First-principles data

SevenNet-0 (machine-learned potential) predicts that Y3Cu2Pd2Ga4 [Cm] (+4.5% biaxial strain in the (001) plane) has a mean atomic volume of 19 Å^3/atom.
GGA-PBEsol gives Ti2AlC [Cmmm, No. 65] a reflectance at 589 nm of 54.26 %, a real refractive index (589 nm) of 2.884, a k (589 nm) of 3.184, a real refractive index (193 nm) of 1.571 and a k (193 nm) of 2.290.
LDA gives MnTi2Se3S3 [Cm, No. 8] a N(E) within ~0.2 eV of E_F of 0.277 states/eV per atom, a spin polarisation in the vicinity of the Fermi level of -21.66 % and a largest local magnetic moment (spin contribution) of 2.894 μB.
GGA-PBEsol predicts that Cu2SiSe3 [P21/c] (+1.5% biaxial strain in the (001) plane, other dimensions held) has a calculated band gap of 0.6 eV.
HSE06 predicts that InRbCs2F6 [Fm-3m, No. 225] has an E_f of -2.8 eV/atom.
rev-vdW-DF2 predicts that SnTe2 [P63mc, No. 186] (-1.5% uniaxial strain along [0001]) has a N(E) within ~0.2 eV of E_F of 0.585 states/eV per atom, a strain energy of 0.910 meV/atom and a tension-positive uniaxial stress of -0.651 GPa.
r2SCAN+D3(BJ) gives C4H12Si [Pnma, No. 62] a mean atomic volume of 9 Å^3/atom.
r2SCAN+D3(BJ)-ATM predicts that La3Cu2Zn4 [C2/m] (+3.6% shear strain between [100] and [010]) has a N(E) within ~0.2 eV of E_F of 0.761 states/eV per atom, a strain energy of 1.787 meV/atom and a shear stress component of 0.736 GPa.
r²SCAN predicts that ZnPd5Sb [P4/mmm, No. 123] has a theoretical density of 10.33 g/cm3, a mean nearest-neighbor separation of 2.675 angstrom, a unit-cell edge length a of 4.001 angstrom, a c-axis lattice parameter of 7.223 angstrom and an average distance from the Zn site to its 12 nearest neighbors of 2.772 angstrom.
r²SCAN predicts that Mn6BGe2 [P-62m, No. 189] (+1.5% uniaxial strain along [11-20], other dimensions held) has a N(E) within ~0.2 eV of E_F of 0.465 states/eV per atom, a spin polarisation in the vicinity of the Fermi level of -41.87 %, a largest local magnetic moment (spin contribution) of 3.410 μB, a strain energy of 2.021 meV/atom and a tension-positive uniaxial stress of 3.329 GPa.
r²SCAN predicts that BaSr4Ca [Amm2] has a N(E) within ~0.2 eV of E_F of 1.327 states/eV per atom.
GGA-PBEsol gives Ti2Ca2O5 [Pmmm, No. 47] (remark: doubtful: it relaxed to a cell whose proportions differ from the given one's by over 8%) a N(E) within ~0.2 eV of E_F of 0.330 states/eV per atom.
PET-OMat-S (machine-learned potential) gives CoMo6 [R-3m, No. 166] (at 1.5 GPa) a mean atomic volume of 15 Å^3/atom.
r2SCAN+D3(BJ) predicts that ordered In0.75Ga0.25Te0.5Se0.5 [R3m, No. 160] (-2.4% biaxial strain in the (0001) plane) has a mean atomic volume of 30 Å^3/atom.
MACE-MPA-0+D3(BJ) (machine-learned potential) predicts that In4Bi2Se9 [P-1] has a bulk modulus K of 34 GPa.
GGA-PBEsol gives TaCrCa2O6 [C2/m, No. 12] a magnetic moment per atom of 0.3 μB per atom.